1. Ti3TaMn2 [No. 123]: DFT (r2SCAN) volume 14.6 Å^3/atom
2. PtGaS [No. 4]: rev-vdW-DF2 (remark: doubtful: the gap is so narrow that the bands may be inverted) effective mass of electrons 0.48 m_e
3. FePtCu2 [No. 119], Ag_Pt center, 1 in 8: DFT (r2SCAN) ΔE_sub 1.65 eV
4. MgIn4Ga4 [No. 139]: DFT-LDA (remark: doubtful) N(E) within ~0.2 eV of EF 0.372 states/eV per atom
5. RuB [P-6m2]: rSCAN N(E) within ~0.4 eV of EF 0.289 states/eV per atom
6. TaNb3C2N2(11-20) surface [No. 187], 7.5 Å film: hybrid DFT (HSE06) (remark: doubtful: it includes the strain energy of another functional's geometry) surface energy γ 3.21 J/m2
7. RhPt2Cu8 [C2/m], (001) surface, 11.1 Å film: r2SCAN+rVV10 (remark: doubtful: it includes the strain energy of another functional's geometry) surface energy γ 2.33 J/m2
8. YRh2Zn2 [P4/mbm], (100) surface, 10.8 Å film: HSE12 N(E) within ~0.2 eV of EF 0.319 states/eV per atom
9. chalcopyrite CuGaS2 [No. 122], C_S center, 1 in 16: DFT (PBEsol) (remark: doubtful) net spin magnetization integrated over the cell 0.125 μ_B, maximum site-projected spin moment 0.035 μ_B
10. Cs2BaZnCdS4 [No. 8]: MS-B86bl (remark: doubtful: it includes the strain energy of another functional's geometry) ΔHf -1.18 eV atom⁻¹
11. ScMnFe2C [No. 123], V_C (q = 0) center, 40-atom cell, from the pure elements: hybrid DFT (HSE06) (remark: doubtful: it includes the strain energy of another functional's geometry) formation energy E_f 0.81 eV
12. ordered Rb0.5Li0.5Br(100) surface [No. 71], 10.7 Å film: PBEsol+D3 electron affinity 1.98 eV
13. HfPd3(0001) surface [No. 166], 18.3 Å film: r2SCAN+D3(BJ) surface energy γ 2.11 J/m2
14. KPF6(11-20) surface [No. 148], 14.6 Å film: hybrid DFT (HSE06) (remark: doubtful) surface energy γ 0.08 J/m2
15. BaAg2SiSTe3 [No. 1], S_Si (q = 0) center, 32-atom cell: hybrid DFT (HSE06) calculated largest energy gap near the Fermi level 0.688 eV, calculated HOMO-LUMO gap 0.688 eV
16. Sc4Pt2AgZn [No. 166]: SevenNet-0 (machine-learned potential) volume 18.8 Å^3/atom
17. Cd5S2SeTe2 [Cm]: DFT (PBEsol) G_VRH 15.54 GPa, Young's modulus E in the Hill approximation 42.24 GPa, ν (Hill average) 0.359, vL (polycrystal) 3.578 km/s, vt (polycrystal) 1.677 km/s
18. Ag8Ge(100) surface [No. 139], 8.6 Å film: DFT-LDA N(E) within ~0.2 eV of EF 0.275 states/eV per atom
19. Ru4RhAl5, (110)-oriented film, about 9 Å thick ({310} on the underlying cubic axes), with In for the outermost Al: vdW-DF3-opt1 work function 4.31 eV
20. Nb4Mo3Ir [No. 47]: MS1 N(E) within ~0.4 eV of EF 0.589 states/eV per atom
21. YZn3(001) surface [No. 62], 5.0 Å film: PET-OMAD-S (machine-learned potential) surface energy γ 1.18 J/m2
22. Lu2Rh5B4 [Fmmm]: PET-OMAD-S (machine-learned potential) Debye characteristic temperature from elastic data 378.6 K
23. Mg3RuZn8 [P3m1], Sn substituting for Mg (next to 1 Mg, 3 Ru and 12 Zn), 1 in 9: r2SCAN+SOC ΔE_sub 1.25 eV
24. Pd2AsTe [No. 14], Sb_As center, 1 in 8: DFT (r2SCAN) a-axis length 8.278 Å, lattice constant b 6.623 Å, lattice constant c 5.866 Å, average distance from the dopant site to its 7 nearest neighbors 2.791 Å, per-atom volume change ΔV/V0 1.268 %